DFT results

LiO$_7$P$_2$Rh in P2$_1$ / r2SCAN+D4 / net magnetic moment μ: 0.00 μB per atom
AlB$_2$Ir$_5$Mg$_2$ in P4/mbm, (110) slab / r2SCAN / work function Φ: 4.35 eV